First-principles data

ScInGa₂Se₆ (Imm2, no. 44) was studied in HSE, where its calculated band gap Eg equals 0.24 eV.